Calculated properties

## Bi4O4SeTe (space group C2/m), +3% uniaxial strain along [001]
PBE results
longest O–neighbour distance in the first coordination sphere: 2.429 angstrom
mean lateral strain ε_lat: -0.921 %

## orthorhombic HfWTi2O8 (space group Cmmm), -1% strain applied along the [100] axis
r2SCAN results
longest O–neighbour distance in the first coordination sphere: 2.094 angstrom
mean lateral strain ε_lat: 0.156 %

## orthorhombic Ge2N2O (space group Cmc21), biaxially strained by -3.6% in the (100) plane
PBEsol results
longest O–neighbour distance in the first coordination sphere: 1.781 angstrom
strain perpendicular to the (100) plane: 1.504 %

## Mg2CdZn3O6 (space group Pmmm), -1.6% biaxial strain in the (001) plane
r2SCAN results
longest O–neighbour distance in the first coordination sphere: 2.303 angstrom
strain perpendicular to the (001) plane: 1.229 %

## monoclinic NaLi3Ta2Nb2O12 (space group Cm), biaxially strained by +3% in the (001) plane
PBE results
longest O–neighbour distance in the first coordination sphere: 2.487 angstrom
strain perpendicular to the (001) plane: -1.998 %

## AlInGa2Zn2O8 (space group Pm), -1% uniaxial strain along [100]
PBEsol results
longest O–neighbour distance in the first coordination sphere: 2.228 angstrom
mean lateral strain ε_lat: 0.372 %

## monoclinic Li2IrO3 (space group C2/m), +1% strain applied along the [001] axis
PBEsol results
longest O–neighbour distance in the first coordination sphere: 2.345 angstrom
mean lateral strain ε_lat: -0.247 %

## monoclinic Al2TaNbO8 (space group Cm), biaxially strained by +1.2% in the (010) plane
PBE results
longest O–neighbour distance in the first coordination sphere: 2.226 angstrom
strain perpendicular to the (010) plane: -0.779 %

## orthorhombic NbV3O8 (space group Pmmm)
PBEsol results
longest O–neighbour distance in the first coordination sphere: 1.978 angstrom

## γ-Li3VO4, +1.5% strain applied along the [001] axis
r2SCAN results
longest O–neighbour distance in the first coordination sphere: 1.948 angstrom
mean lateral strain ε_lat: -0.381 %

## SiO2 (space group Cmcm), +0.5% biaxial strain in the (100) plane
r2SCAN results
longest O–neighbour distance in the first coordination sphere: 1.611 angstrom
strain perpendicular to the (100) plane: -1.862 %

## monoclinic ordered Sn0.25Ge0.75O2 (space group P2), -2% strain applied along the [001] axis
PBEsol results
longest O–neighbour distance in the first coordination sphere: 2.108 angstrom
mean lateral strain ε_lat: 0.641 %

## MgZnO2 (space group Cm), +3% uniaxial strain along [010]
PBE results
longest O–neighbour distance in the first coordination sphere: 2.025 angstrom
mean lateral strain ε_lat: -1.082 %

## orthorhombic ZnIn2O4 (space group Pnma), -1.2% strain applied along the [100] axis
PBEsol results
longest O–neighbour distance in the first coordination sphere: 2.253 angstrom
mean lateral strain ε_lat: 0.530 %

## monoclinic ZrO2 (space group P21/c), biaxially strained by -2% in the (001) plane
PBEsol results
longest O–neighbour distance in the first coordination sphere: 2.259 angstrom
strain perpendicular to the (001) plane: 2.164 %

## monoclinic HfZr2SiO8 (space group C2/m), -2% strain applied along the [100] axis
PBEsol results
longest O–neighbour distance in the first coordination sphere: 2.114 angstrom
mean lateral strain ε_lat: 0.670 %

## brookite TiO2, -3% strain applied along the [010] axis
PBE results
longest O–neighbour distance in the first coordination sphere: 2.081 angstrom
mean lateral strain ε_lat: 1.067 %

## monoclinic BiSbO4 (space group P21/c), biaxially strained by -4.5% in the (001) plane
PBEsol results
longest O–neighbour distance in the first coordination sphere: 2.057 angstrom
strain perpendicular to the (001) plane: 5.754 %

## orthorhombic BaSrTi2O6 (space group Amm2)
PBEsol results
longest O–neighbour distance in the first coordination sphere: 2.078 angstrom

## orthorhombic CdZn2O3 (space group Cmc21), biaxially strained by -2% in the (001) plane
PBE results
longest O–neighbour distance in the first coordination sphere: 2.232 angstrom
strain perpendicular to the (001) plane: 2.047 %

## orthorhombic Ba3ZrTi2O9 (space group Pmm2), +1% strain applied along the [001] axis
r2SCAN results
longest O–neighbour distance in the first coordination sphere: 2.133 angstrom
mean lateral strain ε_lat: -0.208 %

## monoclinic Ti3VO6 (space group Pm), +1% strain applied along the [010] axis
PBEsol results
longest O–neighbour distance in the first coordination sphere: 2.145 angstrom
mean lateral strain ε_lat: -0.241 %

## monoclinic Cu2GaAlO4 (space group P2/m), external pressure of 5 GPa
PBE results
longest O–neighbour distance in the first coordination sphere: 2.003 angstrom
volume change: -3.064 %

## orthorhombic SrHfO3 (space group Pnma), biaxially strained by +1.2% in the (001) plane
PBEsol results
longest O–neighbour distance in the first coordination sphere: 2.096 angstrom
strain perpendicular to the (001) plane: -0.958 %

## orthorhombic LaPb2NbO6 (space group Amm2), biaxially strained by -0.75% in the (001) plane
PBE results
longest O–neighbour distance in the first coordination sphere: 2.760 angstrom
strain perpendicular to the (001) plane: 1.062 %

## orthorhombic MoCrO4 (space group Cmm2), +1% strain applied along the [100] axis
PBE results
longest O–neighbour distance in the first coordination sphere: 2.007 angstrom
mean lateral strain ε_lat: -0.227 %

## orthorhombic TiGeSi2O8 (space group Immm), biaxially strained by -2% in the (100) plane
r2SCAN results
longest O–neighbour distance in the first coordination sphere: 1.917 angstrom
strain perpendicular to the (100) plane: 1.347 %

## Pb2ZrTiO6 (space group Pmm2), +0.5% biaxial strain in the (001) plane
r2SCAN results
longest O–neighbour distance in the first coordination sphere: 2.127 angstrom

## orthorhombic Nb2RuIrO8 (space group Cmmm), -3% strain applied along the [010] axis
PBE results
longest O–neighbour distance in the first coordination sphere: 2.041 angstrom
mean lateral strain ε_lat: 0.523 %

## monoclinic ordered Ge0.25Si0.75O2 (space group C2), -2.4% strain applied along the [100] axis
PBEsol results
longest O–neighbour distance in the first coordination sphere: 1.762 angstrom

## clinoenstatite (MgSiO3) (space group P21/c), +1.6% biaxial strain in the (010) plane
r2SCAN results
longest O–neighbour distance in the first coordination sphere: 1.683 angstrom
strain perpendicular to the (010) plane: -1.143 %

## orthorhombic RuWO5 (space group Amm2), biaxially strained by -1.5% in the (100) plane
PBEsol results
longest O–neighbour distance in the first coordination sphere: 2.083 angstrom
strain perpendicular to the (100) plane: 0.182 %